Calculated properties

Crystal  Space group  System  Theory  Remark  Result  experimental value
Ge3AsP2  -  two-dimensional (2D) nanosheet  MACE-MPA-0+D3(BJ) (machine-learned potential)  -  formation energy per atom 0.11 eV per atom  -
wurtzite cadmium telluride  -  (10-10)-oriented surface, 12.1 Å film  DFT-r2SCAN  -  E_vac − E_VBM 5.54 eV  CdTe (F-43m): ionisation energy = 5.9 eV (photoemission threshold)
NbWC  P4/nmm  Zr substituting for Nb, 1 in 8  DFT-r2SCAN  -  cell length a 3.230 angstrom; unit-cell edge length c 7.628 angstrom; average distance from the dopant site to its 5 nearest neighbors 2.301 angstrom; per-atom volume change ΔV/V0 1.133 %  -
Na2CuInP2  -  (001) surface slab, about 7 Å thick, with K for the outermost Na  DFT-PBE  -  mean nearest-neighbor separation 2.803 angstrom; thickness between the outermost atoms 5.838 angstrom; distance from a substituted site to the nearest host atom in the film 3.219 angstrom  -
GaAlN2  -  (110) surface slab, about 10 Å thick ({100} on the underlying cubic axes)  DFT-PBEsol  -  electron affinity 3.73 eV  -
GeSi3O8  Cmmm  Ga substituting for Si (site 2 of 2), 1 in 6  PET-OMat-S (machine-learned potential)  -  substitution energy E_sub 4.40 eV  -
InGa2Al2Sb5  R3m  (11-20) surface, 6.6 Å film  DFT-PBEsol  doubtful  work function φ 4.73 eV  -
InGa5As6  P31m  (10-10) surface, 6.1 Å film  HSE06@PBE  -  calculated electronic band gap 1.51 eV  -